Computed values

BC2N (P2221, no. 17) (uniaxially strained by +1% along [001]) was studied in GGA-PBEsol, where its lattice parameter a equals 3.576 Å, its lattice parameter b equals 3.628 Å, its cell parameter along the c axis equals 3.623 Å, its volumetric mass density equals 3.450 g/cm^3, its mean distance to the closest neighbouring atom equals 1.551 Å and its shortest center-to-vertex distance in the B coordination polyhedron equals 1.575 Å.
Within GGA-PBEsol, the gold antimonide Au3Sb (Pmm2, no. 25) is found to have a lattice parameter a of 3.413 Å, a lattice parameter b of 4.551 Å, a cell parameter along the c axis of 4.918 Å, a volumetric mass density of 15.49 g/cm^3, a mean distance to the closest neighbouring atom of 2.893 Å and a minimum Au–neighbor distance d_min of 2.886 Å.
Ti2MoWCN (Imm2, no. 44) (biaxial ε_∥ = +0.5%, (001) plane) was studied in GGA-PBE, where its lattice parameter a equals 4.217 Å, its lattice parameter b equals 4.298 Å, its cell parameter along the c axis equals 8.430 Å, its volumetric mass density equals 8.728 g/cm^3, its mean distance to the closest neighbouring atom equals 2.040 Å and its shortest center-to-vertex distance in the C coordination polyhedron equals 2.056 Å.
Within GGA-PBE, Pt4GeSi3 (Pm, no. 6) is found to have a lattice parameter a of 5.716 Å, a lattice parameter b of 3.647 Å, a cell parameter along the c axis of 6.064 Å, a volumetric mass density of 12.31 g/cm^3, a mean distance to the closest neighbouring atom of 2.452 Å and a ∠(a, c) of the conventional cell of 90.16 degrees.
Within GGA-PBEsol, LaLuO3 (lanthanum lutetium oxide) (P3m1, no. 156) is found to have a lattice parameter a of 3.729 Å, a cell parameter along the c axis of 5.855 Å, a volumetric mass density of 8.522 g/cm^3, a mean distance to the closest neighbouring atom of 2.255 Å, a shortest center-to-vertex distance in the O coordination polyhedron of 2.117 Å and a longest O bond length in the first coordination shell of 3.084 Å.
the zinc gallium aluminum oxide Zn2GaAl3O8 (R-3m, no. 166) was studied in GGA-PBEsol, where its lattice parameter a equals 5.749 Å, its cell parameter along the c axis equals 14.24 Å, its volumetric mass density equals 5.005 g/cm^3 and its mean distance to the closest neighbouring atom equals 1.930 Å.
the titanium molybdenum nitride Ti3MoN2 (Imm2, no. 44) (uniaxially strained by +1.5% along [010]) was studied in r²SCAN, where its lattice parameter a equals 4.128 Å, its lattice parameter b equals 4.242 Å, its cell parameter along the c axis equals 8.608 Å, its volumetric mass density equals 5.895 g/cm^3, its mean distance to the closest neighbouring atom equals 2.026 Å and its shortest center-to-vertex distance in the N coordination polyhedron equals 1.979 Å.
Within GGA-PBEsol, the aluminum gallium magnesium oxide AlGaMgO4 (R3m, no. 160) is found to have a lattice parameter a of 3.146 Å, a cell parameter along the c axis of 25.32 Å, a volumetric mass density of 4.246 g/cm^3, a mean distance to the closest neighbouring atom of 1.928 Å, a shortest center-to-vertex distance in the O coordination polyhedron of 1.816 Å and a longest O bond length in the first coordination shell of 2.034 Å.
InGa5P2As4 (Pm, no. 6) was studied in GGA-PBEsol, where its lattice parameter a equals 6.938 Å, its lattice parameter b equals 4.003 Å, its cell parameter along the c axis equals 9.793 Å, its volumetric mass density equals 5.038 g/cm^3, its mean distance to the closest neighbouring atom equals 2.417 Å and its ∠(a, c) of the conventional cell equals 90.17 degrees.
Within GGA-PBEsol, the cobalt palladium nickel germanide Co2PdNiGe4 (Pm, no. 6) (uniaxially strained by +1% along [010]) is found to have a lattice parameter a of 5.300 Å, a lattice parameter b of 3.437 Å, a cell parameter along the c axis of 5.982 Å, a volumetric mass density of 8.740 g/cm^3, a mean distance to the closest neighbouring atom of 2.347 Å and a shortest center-to-vertex distance in the Ni coordination polyhedron of 2.360 Å.
MoGeSi (I4mm) (+0.75% uniaxial strain along [001]) was studied in GGA-PBEsol, where its lattice parameter a equals 3.241 Å, its cell parameter along the c axis equals 8.073 Å, its volumetric mass density equals 7.702 g/cm^3, its mean distance to the closest neighbouring atom equals 2.625 Å, its shortest center-to-vertex distance in the Mo coordination polyhedron equals 2.622 Å and its longest Mo bond length in the first coordination shell equals 2.763 Å.
Cd2Hg3Se2Te3 (Cm, no. 8) was studied in r²SCAN, where its lattice parameter a equals 15.03 Å, its lattice parameter b equals 4.539 Å, its cell parameter along the c axis equals 11.08 Å, its volumetric mass density equals 6.921 g/cm^3, its mean distance to the closest neighbouring atom equals 2.722 Å and its ∠(a, c) of the conventional cell equals 119.8 degrees.
Within GGA-PBE, SnSi2C3 (Cm) (+1.5% biaxial strain in the (001) plane) is found to have a lattice parameter a of 17.24 Å, a lattice parameter b of 3.309 Å, a cell parameter along the c axis of 5.664 Å, a volumetric mass density of 4.609 g/cm^3, a mean distance to the closest neighbouring atom of 1.945 Å and a shortest center-to-vertex distance in the Sn coordination polyhedron of 2.109 Å.
Within r²SCAN, the tungsten molybdenum chromium nitride W2MoCrN4 (P-3m1, no. 164) (uniaxially strained by -3% along [0001]) (remark: doubtful) is found to have a lattice parameter a of 2.856 Å, a cell parameter along the c axis of 10.75 Å, a volumetric mass density of 12.50 g/cm^3, a mean distance to the closest neighbouring atom of 2.111 Å, a shortest center-to-vertex distance in the N coordination polyhedron of 2.072 Å and a longest N bond length in the first coordination shell of 2.205 Å.
Within r²SCAN, YB6 (yttrium hexaboride) (Pm-3m, no. 221) (biaxial ε_∥ = +1.5%, (111) plane) is found to have a lattice parameter a of 4.107 Å, a volumetric mass density of 3.688 g/cm^3, a mean distance to the closest neighbouring atom of 1.822 Å, a shortest center-to-vertex distance in the Y coordination polyhedron of 2.945 Å, a longest Y bond length in the first coordination shell of 3.047 Å and a strain along the (111) plane normal of -1.788 %. Measurements on unstrained YB6 (CaB6 type, Pm-3m) find a = 4.08 Å. Measurements on unstrained YB6 (cubic, Pm-3m) find a density of 3.72 g/cm³.
the indium gallium aluminum nitride In2GaAlN4 (Pc, no. 7) (biaxial ε_∥ = +0.8%, (001) plane) was studied in GGA-PBEsol, where its lattice parameter a equals 5.764 Å, its lattice parameter b equals 6.738 Å, its cell parameter along the c axis equals 5.700 Å, its volumetric mass density equals 6.055 g/cm^3, its mean distance to the closest neighbouring atom equals 1.981 Å and its shortest center-to-vertex distance in the N coordination polyhedron equals 1.911 Å.
Within GGA-PBEsol, Sc2InN3 (I4/mmm) is found to have a lattice parameter a of 3.202 Å, a cell parameter along the c axis of 13.69 Å, a volumetric mass density of 5.842 g/cm^3 and a mean distance to the closest neighbouring atom of 2.217 Å.
SnSi4Ge11 (Pm) (-1% biaxial strain in the (010) plane) was studied in r²SCAN, where its lattice parameter a equals 6.849 Å, its lattice parameter b equals 4.020 Å, its cell parameter along the c axis equals 13.01 Å, its volumetric mass density equals 4.776 g/cm^3, its mean distance to the closest neighbouring atom equals 2.404 Å and its shortest center-to-vertex distance in the Si coordination polyhedron equals 2.310 Å.
famatinite-type Cu3AsSe4 (biaxial ε_∥ = +1%, (001) plane) was studied in r²SCAN, where its lattice parameter a equals 5.621 Å, its cell parameter along the c axis equals 10.92 Å, its volumetric mass density equals 5.598 g/cm^3, its mean distance to the closest neighbouring atom equals 2.398 Å, its shortest center-to-vertex distance in the Cu coordination polyhedron equals 2.386 Å and its longest Cu bond length in the first coordination shell equals 2.415 Å. In experiments on unstrained Cu3AsSe4 (I-42m), a = 5.57, c = 10.957 Å (298 K) and the density is 5.61 g/cm³.
Within GGA-PBEsol, wurtzite cadmium(II) selenide (uniaxially strained by +3% along [0001]) is found to have a lattice parameter a of 4.268 Å, a cell parameter along the c axis of 7.241 Å, a volumetric mass density of 5.564 g/cm^3, a mean distance to the closest neighbouring atom of 2.643 Å, a shortest center-to-vertex distance in the Se coordination polyhedron of 2.643 Å and a longest Se bond length in the first coordination shell of 2.664 Å. Experiment gives unstrained CdSe (P63mc) a = 6.05 Å. Experiment gives unstrained CdSe (hexagonal, P63mc) a density of 5.67 g/cm³.
the magnesium indium gallium oxide Mg3InGaO6 (R3m, no. 160) (uniaxially strained by -4.5% along [0001]) was studied in GGA-PBEsol, where its lattice parameter a equals 3.374 Å, its cell parameter along the c axis equals 38.81 Å, its volumetric mass density equals 4.602 g/cm^3, its mean distance to the closest neighbouring atom equals 1.939 Å, its shortest center-to-vertex distance in the O coordination polyhedron equals 1.877 Å and its longest O bond length in the first coordination shell equals 2.187 Å.
Within GGA-PBEsol, ZrTiO4 (zirconium titanate) (P2/c, no. 13) (biaxial ε_∥ = +1%, (010) plane) is found to have a lattice parameter a of 5.532 Å, a lattice parameter b of 5.428 Å, a cell parameter along the c axis of 5.818 Å, a volumetric mass density of 4.365 g/cm^3, a mean distance to the closest neighbouring atom of 1.949 Å and a shortest center-to-vertex distance in the Zr coordination polyhedron of 2.050 Å. Measurements on unstrained ZrTiO4 (orthorhombic, Pbcn) find a density of 5.15 g/cm³ (theoretical density from unit cell).
Ag3CuAl8 (C222) (+1.6% biaxial strain in the (001) plane) was studied in r²SCAN, where its lattice parameter a equals 5.215 Å, its lattice parameter b equals 8.808 Å, its cell parameter along the c axis equals 8.815 Å, its volumetric mass density equals 4.946 g/cm^3, its mean distance to the closest neighbouring atom equals 2.624 Å and its shortest center-to-vertex distance in the Ag coordination polyhedron equals 2.608 Å.
Within PBE+D3(BJ), W4SeTe7 (Pm, no. 6) (biaxial ε_∥ = -3%, (001) plane) is found to have a lattice parameter a of 6.012 Å, a lattice parameter b of 3.357 Å, a cell parameter along the c axis of 14.00 Å, a volumetric mass density of 10.04 g/cm^3, a mean distance to the closest neighbouring atom of 2.702 Å and a shortest center-to-vertex distance in the Se coordination polyhedron of 2.613 Å.